Calculated properties

HfZrON2 (space group I4mm)
functional: DFT-r2SCAN
elastic stiffness constant C11: 201 GPa
elastic stiffness constant C12: 139 GPa
elastic stiffness constant C13: 129 GPa
elastic stiffness constant C33: 277 GPa
elastic stiffness constant C44: 20.2 GPa
elastic stiffness constant C66: 133 GPa

C₇H₈MnN₄O₃ (space group P1̄)
functional: r2SCAN+rVV10
elastic stiffness constant C44: 19.4 GPa
elastic stiffness constant C55: 14.6 GPa
elastic stiffness constant C66: 11.9 GPa
elastic stiffness constant C14: -0.7 GPa
elastic stiffness constant C15: 3.2 GPa
elastic stiffness constant C16: -1.4 GPa

Al₄LaTa₂ (space group I4/mmm)
functional: DFT-r2SCAN
elastic stiffness constant C11: 206 GPa
elastic stiffness constant C12: 84.3 GPa
elastic stiffness constant C13: 61.4 GPa
elastic stiffness constant C33: 229 GPa
elastic stiffness constant C44: 62.0 GPa
elastic stiffness constant C66: 104 GPa

HfScW₄ (space group F4̄3m)
functional: DFT-r2SCAN
elastic stiffness constant C11: 301 GPa
elastic stiffness constant C12: 167 GPa
elastic stiffness constant C44: 97.0 GPa

C₁₄H₂₁NO (space group P2₁)
functional: r2SCAN+rVV10
elastic stiffness constant C44: 9.3 GPa
elastic stiffness constant C55: 3.7 GPa
elastic stiffness constant C66: 9.6 GPa
elastic stiffness constant C15: 1.0 GPa
elastic stiffness constant C25: -2.1 GPa
elastic stiffness constant C35: -0.4 GPa

O₁₈Pt₇Sr₂ (space group P1̄)
functional: DFT-r2SCAN
elastic stiffness constant C45: 9.8 GPa
elastic stiffness constant C46: -6.9 GPa
elastic stiffness constant C56: 9.9 GPa

Al₂As₃K₃ (space group P2₁/m)
functional: r2SCAN+rVV10
elastic stiffness constant C46: 4.7 GPa

C13H15N3O2 (space group P-1)
functional: r2SCAN+rVV10
elastic stiffness constant C24: -2.3 GPa
elastic stiffness constant C25: -2.1 GPa
elastic stiffness constant C26: -0.6 GPa
elastic stiffness constant C34: -11.5 GPa
elastic stiffness constant C35: -9.3 GPa
elastic stiffness constant C36: 2.6 GPa

InNi₂O₆Sb (space group R3)
functional: r2SCAN+U
elastic stiffness constant C15: -3.1 GPa

AgPtPS2 (space group Cmc21)
functional: DFT-r2SCAN
elastic stiffness constant C44: 13.7 GPa
elastic stiffness constant C55: 42.5 GPa
elastic stiffness constant C66: 28.9 GPa

Co₃CrP₄ (space group Pm)
functional: DFT-r2SCAN
elastic stiffness constant C44: 136 GPa
elastic stiffness constant C55: 140 GPa
elastic stiffness constant C66: 141 GPa
elastic stiffness constant C15: -1.4 GPa
elastic stiffness constant C25: 10.1 GPa
elastic stiffness constant C35: 6.4 GPa

pyrochlore La2Hf2O7 (space group Fd-3m)
functional: DFT-r2SCAN
elastic stiffness constant C11: 292 GPa
elastic stiffness constant C12: 117 GPa
elastic stiffness constant C44: 99.9 GPa